Nb$_{3}$VO$_{10}$ [P1] (+1.6% (001) biaxial strain, out-of-plane dimension fixed) was studied in HSE06, where its calculated bandgap energy equals 3.4 eV.
Within r2SCAN, Ca2V3O8 [C2/m] is found to have a calculated bandgap energy of 0.4 eV.
stannite-type Cu$_{2}$ZnSiTe$_{4}$ was studied in M06-HF, where its calculated bandgap energy equals 5.8 eV. Experimentally, Cu2ZnSiTe4 (I-42m) has a band gap of 1.47 eV (stannite, 300 K, direct).
TiNbMo$_{6}$ [P4/mmm] ([110]–[001] shear strain: +1.5%) was studied in r2SCAN, where its calculated bandgap energy equals 0.0 eV.
Within DD-RSH-CAM, TlMgSbBr6 [P312] (at 0.5 GPa) is found to have a calculated bandgap energy of 4.0 eV.
Sb$_{3}$NbO$_{7}$ [C222$_{1}$] was studied in mBEEF, where its calculated bandgap energy equals 1.4 eV.
Y3Ni2MnAl3 [P-62m] (spins parallel) was studied in WC, where its calculated bandgap energy equals 0.0 eV.
Within SCAN0, C$_{6}$H$_{4}$BrNO [P2$_{1}$/c] is found to have a calculated bandgap energy of 5.1 eV.
Within rev-vdW-DF2, YSc$_{2}$Pd$_{3}$ [P4/mmm] (2.5 GPa) is found to have a calculated bandgap energy of 0.0 eV.
CuInSi$_{2}$O$_{6}$ [R3] (+1% isotropic strain within the (0001) plane) was studied in HSE06, where its calculated bandgap energy equals 2.1 eV.
BaCa3Se4 [Imma] was studied in PBEsol+D3, where its calculated bandgap energy equals 2.2 eV.
Within r2SCAN, brownmillerite-type Sr$_{2}$In$_{2}$O$_{5}$ (under uniaxial strain of -1.5% in the [010] direction) is found to have a calculated bandgap energy of 1.4 eV.